DFT results

| Crystal | Space group | System | Method | Remark | Result |
|---|---|---|---|---|---|
| orthorhombic Ce<sub>3</sub>Pt<sub>4</sub>Ge<sub>2</sub>Si<sub>2</sub> | Immm | - | DFT-PBEsol | - | maximum atom-resolved spin moment 0.394 Bohr magnetons |
| monoclinic La<sub>3</sub>Cu<sub>2</sub>Zn<sub>7</sub> | C2/m | Au incorporated on the Cu sublattice (Au<sub>Cu</sub>), substitution level 1/6 | SCAN+rVV10 | - | electronic density of states near the Fermi level (within about 0.4 eV) 0.544 states/eV per atom |
| BaLaTi2O6 | P4/mmm | - | PBEsol+DMFT | - | largest persistent d-electron local moment in the paramagnet 0.194 Bohr magnetons; largest instantaneous d-shell moment m<sub>inst</sub> 1.258 Bohr magnetons |
| tetragonal ordered GaAs<sub>0.8</sub>Sb<sub>0.2</sub> | I-4m2 | neutral interstitial Cu atom (Cu<sub>i</sub>), 30 atoms per supercell | DFT (r2SCAN) | - | maximum host-atom displacement 0.054 angstrom |
| VNi2Al3 | P4/mmm | neutral Al vacancy (14-fold site), 24-atom cell, from the pure elements | PET-MAD-S 1.6 (machine-learned potential) | - | defect formation energy 2.25 eV |
| cubic CuBC<sub>4</sub>N<sub>4</sub> | P-43m | Zn incorporated on the N sublattice (Zn<sub>N</sub>), substitution level 1/16 | DFT-PBEsol | doubtful | theoretical width of the largest electronic gap close to E<sub>F</sub> 0.970 eV |
| Hf<sub>2</sub>Zr<sub>3</sub>S<sub>7</sub>Se<sub>3</sub> | - | free-standing 2D crystal | HSE12s | - | VBM depth below vacuum 6.65 eV |
| Fe2Al3 | I4/mmm | - | PBEsol+DMFT | - | largest persistent d-electron local moment in the paramagnet 0.309 Bohr magnetons; largest instantaneous d-shell moment m<sub>inst</sub> 1.627 Bohr magnetons |